DFT results

With r²SCAN, we obtain for CaCu5-type EuCu₅ a cell volume per atom of 15.2 A^3/atom.

Calculations on trigonal BaNiPoO₆ (#149) with r2SCAN+rVV10 yield a net magnetization of 0.00 μB/atom.

Calculations on Si: silicon with 2 C and 1 O added, and 1 Si removed, structure a2760d with PBEsol yield an energy relative to the initial configuration of -0.86 eV.

Calculations on AcAsO3 (P21/m) with r²SCAN yield a mass density of 7.58 g/cm3 and a cohesive energy (E_coh) of 5.69 eV per atom.